Simulation summary

At the MACE-MPA-0 (machine-learned potential) level, HfLa2MgO6 (C2/m) shows a shear modulus (Hill average) of 67.18 GPa, a Young's modulus (Hill average) of 172.5 GPa, a Poisson's ratio (Hill average) of 0.284, a longitudinal speed of sound in a polycrystal of 5.574 km/s, a transverse speed of sound in a polycrystal of 3.063 km/s and an elastic Debye temperature of 428.3 K.